Computed values

InGaZnO4 (indium gallium zinc oxide) [P2/m], interstitial H paired with a Ga vacancy defect, Ga and Zn ordered in rows, charge -2, atom: O with 1 Ga at 1.81 Å and 2 Zn at 1.90 to 2.02 Å, 2.1 Å from the defect
functional: PBEsol ΔSCF on r²SCAN geometries
remark: such values missed their lab check
core-level O 1s binding-energy shift (relative to the same site in the perfect crystal): -1.67 eV
core-level O 1s binding-energy shift (relative to the mean over O's sites in the perfect crystal): -1.40 eV